DFT results

| Formula | Symmetry | System | Functional | Shortest Cu–N bond length, q = +4 [angstrom] | off-centre displacement of the Cu atom at charge +4 [angstrom] | Shortest Cu–N bond length, q = -1 [angstrom] | off-centre displacement of the Cu atom at charge -1 [angstrom] |
|---|---|---|---|---|---|---|---|
| YAl3N4 | No. 8 | Y-site Cu, ordered alloy | DFT-r2SCAN | 1.90 | 0.68 | 1.94 | 0.10 |